DFT results

RPBE predicts that Co at the Σ7 (321)[-111] symmetric tilt grain boundary in fcc Rh (one solute atom per 0.81 nm²) (remark: the same calculation in r2SCAN missed its lab check) has a solute segregation energy to the lowest-energy site from a substitutional site in bulk Rh (negative if bound) of -0.23 eV.